Calculated properties

hexagonal PaPtCu (P6$_3$/mmc, hexagonal) | r²SCAN | lightness (L*): 76 | CIE a*: 5 | b* value: -2 | metric chroma C*$_{ab}$: 5